Q: What does PBEsol on HSE06 geometries give for a nearest-neighbor Mg_Ga–Zn_Ga pair in wurtzite GaN (P63mc) (charge -1, spin 1/2, about C1 symmetry, nucleus: Zn with 4 N at 1.99 to 2.06 Å, part of the defect, 2.06 Å from the atom with the most spin) (remark: the isotropic part lacks core polarization)?
A: The isotropic ⁶⁷Zn hyperfine coupling a is -19.3 MHz and the axial ⁶⁷Zn hyperfine coupling b (A∥ = a + 2b) is 5.24 MHz.

Q: What does r2SCAN+rVV10 give for an S atom (bonded to O and Hf of the surface) of adsorbed atomic S on hydroxylated monoclinic HfO2(-111), with 2.3 terminal OH and 2.3 bridging OH per nm² (coverage 0.76 per nm²) (remark: a bond of the surface opens)?
A: The bond length S-O (to the surface) is 1.73 Å, the bond length S-Hf (to the surface) is 2.59 Å and the height above the adsorbate-free surface's top heavy atom is 0.2 Å.

Task: estimate the ωB97X-D3(BJ) result for the gas-phase abstraction Ru(cod)(CO)3 + Cl → Ru(cyclo[CH2CH2CHCHCH2CHCHCH])(CO)3 + HCl (cod: 1,5-cyclooctadiene).
Answer: activation entropy at 298 K and 1 bar (from separated reactants, doublet path) -118.7 J/(mol K) and zero-point contribution to the activation enthalpy (from separated reactants, doublet path) -18.7 kJ/mol

Q: What does r2SCAN-D4/SMD//B3LYP-D4 give for the aqueous cleavage of the Si-O bond of Si(CF3)(OH)2-OSiH3 (a cluster model of a low-k film or a silane's monolayer) by water (3 further explicit waters, in pure water, associative path) (remark: this method missed its lab check)?
A: The Gibbs energy of the reactant complex relative to the separated reactants (25 °C) is -2.8 kJ/mol, the Gibbs energy of the first transition state relative to the separated reactants (Si-O forms, 25 °C) is 22.3 kJ/mol, the Gibbs energy of the first intermediate relative to the separated reactants (adduct, 25 °C) is 16.3 kJ/mol, the Gibbs energy of the second intermediate relative to the separated reactants (adduct, 25 °C) is 29.9 kJ/mol, the Gibbs energy of the third intermediate relative to the separated reactants (adduct, 25 °C) is 32.7 kJ/mol and the Gibbs energy of the fourth transition state relative to the separated reactants (Si-O breaks, 25 °C) is 38.8 kJ/mol.

Task: estimate the LC-ωPBE result for a Si dangling bond (backed by two Si and one Ge, a centre of the Pb family) near the interface of SiO2 on biaxially strained Si0.5Ge0.5(001) (in-plane lattice constant of Si) (0.9 Å into the Si0.5Ge0.5 from interface 1, total charge 0, reaction: Si• + HCl → Si-Cl + H) (remark: one path at one site in one model; the released atom ends up bonded, not free; the products have a lower arrangement; not checked against measurements).
Answer: reaction energy (final less initial state) -0.29 eV

Q: What does r2SCAN-D4/SMD//B3LYP-D4 give for the aqueous cleavage of the Si-Si bond of Si(OH)3-Si(SiH3)(GeH3)2 (a cluster model of SiGe) by water (3 further explicit waters, in pure water, associative path) (remark: this method missed its lab check; the change with temperature is unreliable)?
A: The log10 of the Eyring rate per bond in s⁻¹ (80 °C, in pure water) is 0.8 and the log10 of the Eyring rate per bond in s⁻¹ (160 °C, in pure water) is 1.2.

Task: estimate the r2SCAN meta-GGA result for an O atom (bonded to 1 Ga and 2 Zn at 1.81 to 1.91 Å) in amorphous Ga-Zn oxide (Ga:Zn = 1:2) (defect-free, quenched sample 5) (remark: such values missed their lab check; a learned potential made the glass).
Answer: quadrupole coupling C_Q of ¹⁷O 4.63 MHz and field-gradient asymmetry η 0.17

Q: What does r2SCAN on r2SCAN+rVV10 geometries give for γ-InSe (R3m) with 6.25 at.% of the Se sublattice occupied by Cl (1.1×10^21 cm^-3) (bulk layered host, neutral dopant superlattice, site next to 3 In on the +z side of its layer, pristine r2SCAN+rVV10 lattice constants, without spin-orbit coupling) (remark: not checked against measurements)?
A: The shift on doping of the lowest level into which the conduction band edge splits is -0.250 eV, the spectral weight of the lowest level into which the conduction band edge splits is 68 %, the shift on doping of the second-lowest level into which the conduction band edge splits is 0.202 eV and the spectral weight of the second-lowest level into which the conduction band edge splits is 29 %.

Q: What does HSE06 hybrid DFT give for B_i in BN (F-43m) (overall spin moment 0 μB when the defect charge is +3, 1 μB when it is +2) (remark: one charge is never the lowest (negative U); such energies were too low in their lab check)?
A: The vertical photoionization energy (electron release from charge +2) is 4.97 eV and the vertical emission energy if radiative (hole capture at charge +2) is 0.82 eV.

Q: What does ωB97M-V//ωB97X-D3(BJ) give for the gas-phase dissociative electron attachment e⁻ + PdMe2(PMe3) → PdMe2⁻ + PMe3 (remark: not checked against measurements)?
A: The thermochemical threshold energy at 0 K is 0.40 eV.

Q: What does harmonic transition-state theory on r2SCAN+rVV10//rev-vdW-DF2 give for the reaction Mo(PhEt)2* → Mo(PhEt)* + PhEt* on Mo(321) precovered with 7.8 H per nm² (1.67 nm² cell, PhEt: ethylbenzene) (remark: the same calculation in rev-vdW-DF2 missed its lab check on clean surfaces' barriers; any barrier to entering the layer is left out; DFT didn't follow the whole path; may be too fast, as any rise to the separated fragments isn't counted)?
A: The log10 of the reaction probability per collision from the gas (300 °C, if the layer doesn't block it) is 0.0.

Task: estimate the r2SCAN on r2SCAN+rVV10 geometries result for a C atom (bonded to H, 2 C and Ru; one of 5 alike) of intact adsorbed RuCp2 on clean NiSi(010) (Pnma setting, b the shortest axis) (surface concentration Γ = 0.89 nm⁻²) (remark: the thin slab distorts; the surface is metastable, as it has a lower form; partly dissociated, with a bond stretched by over 18%).
Answer: Bader charge of C (ground state) -0.07 e, Bader charge of C (with the core hole, counting its charge) -1.23 e, adsorbate's gain of Bader electrons with the core hole (which overstates the charge transfer) 0.77 and range of the initial-state C 1s shifts over the like atoms (highest less lowest) 0.18 eV

Task: estimate the r2SCAN meta-GGA result for interstitial H near the Si(001)/HfSiO4 interface (0.1 Å into the Si from interface 1, the upper (001) face of Si against HfSiO4, bonded to 1 O at charge +1, bonded to 1 Si at charge -1) (remark: one site in one model; a metastable level in HSE06; its rebonding leaves an atom further out short of a bond; its depth differs with its charge; the same calculation in HSE06 missed its lab check).
Answer: transition level above valence band of Si (0/-1) 0.03 eV

Task: estimate the r2SCAN meta-GGA result for Bi migration by the vacancy mechanism in W (Im-3m) (on W's site, paired with a vacancy of W).
Answer: Bader charge of Bi (in the lowest state) -0.20 e, magnetic moment of Bi (in the lowest state) 0 μB, relaxation volume (in the lowest state) 0.7 Å³ and shortest Bi-W distance (in the lowest state) 2.75 Å

Q: What does r2SCAN meta-GGA give for Ru substituting for Si at the coincidence interface of tetragonal MoSi2(110) with Si-terminated 3C-SiC(111) (substituting for Si 0.7 Å from the interface plane, one solute atom per 0.71 nm², matched at 4:9 surface cells, rotated by 0.1°, SiC strained by -2% and -2.3%) (remark: not checked against measurements; an idealized interface, with no sites tried inside the SiC; may not be fully relaxed)?
A: The segregation energy from a substitutional site in bulk MoSi2 (negative if bound) is -2.95 eV.

Q: What does harmonic transition-state theory on r2SCAN+rVV10//rev-vdW-DF2 give for the surface reaction N2H4(ads) → NH2NH(ads) + H(ads) on Rh(111) precovered with 1.9 ethylcyclopentadienyl groups per nm² (surface cell area 1.57 nm²) (remark: the same calculation in rev-vdW-DF2 missed its lab check on clean surfaces' barriers; any barrier to entering the layer is left out; the slab's lower magnetic state isn't used)?
A: The log10 of the reaction probability per collision from the gas (300 °C, if the layer doesn't block it) is -0.1.

Task: estimate the PBE0-D3(BJ)/SMD//B3LYP-D4 with 12 explicit outer waters result for the conversion of [TiO(H2O)5]²⁺ to [Ti(C2H4NO2)(OH)(H2O)3]²⁺ in water with uptake of one C2H5NO2 and loss of 2 H2O (ligand, in any protonation state: acetohydroxamate) (remark: not checked against measurements, and ωB97M-V/SMD's mean absolute error on binding constants is 2.5 log units).
Answer: log10 of the equilibrium constant at 25 °C 6.6

Task: estimate the transition-state theory on PBEsol with r2SCAN+rVV10's prefactor result for a single indium atom supported on bare m-ZrO2(-111) (remark: the same calculation in r2SCAN+rVV10 missed its lab check on barriers).
Answer: rate per path of hopping in the easiest direction (25 °C) 900000 s⁻¹, rate per path of hopping in the easiest direction (100 °C) 1.8e+07 s⁻¹, rate per path of hopping in the easiest direction (250 °C) 5.2e+08 s⁻¹ and rate per path of hopping in the easiest direction (400 °C) 3.4e+09 s⁻¹

Q: What does GGA-PBEsol give for (Mg, Nb)-codoped t-HfO2 (P42/nmc) with dopants on 6.25% and 12.5% of cation sites, respectively (0 GPa, Hf26Nb4Mg2O64 quasirandom supercell, single configuration) (remark: the same calculation in r2SCAN+rVV10 missed its lab check; the tetragonal cell is distorted, and is tetragonal only on average; the cell is held, and may deform if free)?
A: The mean static permittivity (at fixed strain) is 44.2, the lowest principal static permittivity (at fixed strain) is 19.9, the middle principal static permittivity (at fixed strain) is 55.4 and the highest principal static permittivity (at fixed strain) is 57.4.

Task: estimate the r2SCAN molecular dynamics result for the recoil ejection of SiCl2 from the surface of rearranged form of amorphous SiO2 with free OH, then modified (added HCl: 4.1 per nm²) (kick along the outward normal to the group SiCl2 as a whole, which has 2 Si-O bonds to the surface and whose Si lies 1.29 Å below the highest atom, 1.45 nm² cell at 0 K, one trajectory after a recoil of 32.21 eV) (remark: a learned potential made the glass).
Answer: force pulling the SiCl2 back (at 6.83 fs) 8.37 eV/Å, force pulling the SiCl2 back (at 13.76 fs) 9.01 eV/Å, force pulling the SiCl2 back (at 20.9 fs) 8.31 eV/Å, force pulling the SiCl2 back (at 29.68 fs) 3.99 eV/Å, force pulling the SiCl2 back (at 37.76 fs) 2.86 eV/Å and force pulling the SiCl2 back (at 47.78 fs) 2.06 eV/Å

Q: What does r2SCAN ΔSCF on r2SCAN+rVV10 geometries give for a Cl atom (bonded to Ge of the surface; accepting an H bond from O) of reacted HCl (split into Cl (on Ge) and H2O (with OH from the slab, with no bond to the surface)) on (OH + H)/Ge(100)-(2×1) (one pair per dimer, all OH on one side of the row) (surface concentration Γ = 0.78 nm⁻²) (remark: not checked against measurements; other products may be lower)?
A: The core-level Cl 2p3/2 binding-energy shift (relative to Cl bonded to H in gaseous HCl) is -3.84 eV, the initial-state part of the Cl 2p3/2 shift (relative to Cl bonded to H in gaseous HCl) is -0.37 eV and the final-state (screening) part of the Cl 2p3/2 shift (relative to Cl bonded to H in gaseous HCl) is -3.47 eV.

Q: What does rev-vdW-DF2//r2SCAN+rVV10 give for the reaction Ni* + Cl* + Hacnac(g) → Ni(acnac)* + HCl(g) (acnac = 4-iminopent-2-en-2-olate) at a top Ni atom (originally bonded to 5 Cl) on NiCl2 (10-14) (1.44 nm² surface cell) (remark: not checked against measurements)?
A: The reaction energy of the ligand's uptake is 0.02 eV.

Task: estimate the r2SCAN with HSE06 band edges + a polaron self-interaction correction result for Sr_In in ordered In0.25Al0.75P (P-43m) (atomically ordered alloy) (remark: the host's gap may be too narrow; this method missed its lab check).
Answer: transition level above valence band (0/-1) 0.80 eV and transition level below conduction band (0/-1) 1.61 eV

Q: What does r2SCAN with HSE06 band edges give for interstitial N in Ga7AlAs8 (F-43m) (an ordered alloy, in the growth that favours it most, with chemical potentials relative to the elements of -2.01 eV for N) (remark: a lower state may be missing; not checked against measurements)?
A: The formation energy with Fermi level at valence band top (charge +1) is 4.28 eV, the formation energy with Fermi level at valence band top (charge 0) is 4.30 eV, the formation energy with Fermi level at valence band top (charge -1) is 5.07 eV, the formation energy with Fermi level at valence band top (charge -3) is 8.64 eV and the formation energy with Fermi level in mid gap is 4.30 eV.